Computed values

## Mo (molybdenum) (Im-3m), atomic hydrogen adsorbed on the (110) surface, step-site H bonded to 2 edge plus 1 terrace Mo neighbors, non-reconstructed (5 4 -1) slab, steps ∥ [1-11], 11.5 Å terraces, 8.1 Å of step per adsorbate
RPBE on rescaled PBEsol geometries results
remark: not checked against measurements
E − E(most stable terrace site): 0.04 eV